Computed values

crystal  symmetry  method  result  experiment
monoclinic LaZnInSe₃  P2₁/m  r2SCAN+rVV10 shifted to the HSE06 gap  refractive index at long wavelengths 2.83; electronic permittivity 8.00; refractive index at 589 nm 3.20; birefringence at long wavelengths 0.100; birefringence at 589 nm 0.223; onset of direct absorption at 1 per μm 2.28 eV  -
monoclinic K₄Ag₃O₆  C2/m  r2SCAN shifted to the HSE06 gap  refractive index at long wavelengths 2.45; electronic permittivity 6.02; refractive index at 589 nm 2.12; birefringence at long wavelengths 1.324; birefringence at 589 nm 0.467; onset of direct absorption at 1 per μm 1.05 eV  -
monoclinic Ba₂LaWO₆  C2/m  r2SCAN+U shifted to the HSE06 gap  refractive index at long wavelengths 2.18; electronic permittivity 4.77; refractive index at 589 nm 2.30; birefringence at long wavelengths 0.039; birefringence at 589 nm 0.101; onset of direct absorption at 1 per μm 2.54 eV  -
hexagonal Mn₄SiO₇  P6₃  r2SCAN+U shifted to the HSE06 gap  refractive index at long wavelengths 2.21; electronic permittivity 4.86; refractive index at 589 nm 2.61; birefringence at long wavelengths 0.225; birefringence at 589 nm 0.465; onset of direct absorption at 1 per μm 2.45 eV  Mn4SiO7 (welinite): refractive index = 1.864 (at 589 nm, in the basal plane)
tetragonal CaBi₂S₂F₄  I4/mmm  r2SCAN shifted to the HSE06 gap + spin-orbit coupling  refractive index at long wavelengths 2.98; electronic permittivity 8.90; refractive index at 589 nm 3.97; birefringence at long wavelengths 0.718; birefringence at 589 nm 1.794; onset of direct absorption at 1 per μm 2.11 eV  -
BeGeBr4  Cmcm  r2SCAN+rVV10 shifted to the HSE06 gap  refractive index at long wavelengths 2.08; electronic permittivity 4.31; refractive index at 589 nm 2.17; birefringence at long wavelengths 0.176; birefringence at 589 nm 0.238; Abbe number 15  -
tetragonal Sr₈Sb₄OF₂  I4/mmm  r2SCAN+rVV10 shifted to the HSE06 gap  refractive index at long wavelengths 2.64; electronic permittivity 6.95; refractive index at 589 nm 3.04; birefringence at long wavelengths 0.081; birefringence at 589 nm 0.093; onset of direct absorption at 1 per μm 1.67 eV  -
tetragonal K₁₀O₃I₄  I4/mmm  r2SCAN+rVV10 shifted to the HSE06 gap  refractive index at long wavelengths 1.72; electronic permittivity 2.95; refractive index at 589 nm 1.77; birefringence at long wavelengths 0.008; birefringence at 589 nm 0.008; onset of direct absorption at 1 per μm 2.56 eV  -
tetragonal ZnInAlTe₄  I4̄  r2SCAN+rVV10 shifted to the HSE06 gap  refractive index at long wavelengths 2.81; electronic permittivity 7.92; refractive index at 589 nm 3.25; birefringence at long wavelengths 0.005; birefringence at 589 nm 0.061; onset of direct absorption at 1 per μm 2.01 eV  -
orthorhombic Cs₂RbOF  Cmcm  r2SCAN+rVV10 shifted to the HSE06 gap  refractive index at long wavelengths 1.74; electronic permittivity 3.02; refractive index at 589 nm 1.78; birefringence at long wavelengths 0.080; birefringence at 589 nm 0.093; Abbe number 19  -
tetragonal Ba₂Zn₃As₂O₂  I4/mmm  r2SCAN shifted to the HSE06 gap  refractive index at long wavelengths 2.87; electronic permittivity 8.23; refractive index at 589 nm 3.16; birefringence at long wavelengths 0.001; birefringence at 589 nm 0.223; onset of direct absorption at 1 per μm 1.28 eV  -
tetragonal FrLiZnTe₂  I4̄m2  r2SCAN+rVV10 shifted to the HSE06 gap  refractive index at long wavelengths 2.41; electronic permittivity 5.80; refractive index at 589 nm 2.62; birefringence at long wavelengths 0.053; birefringence at 589 nm 0.086; onset of direct absorption at 1 per μm 2.38 eV  -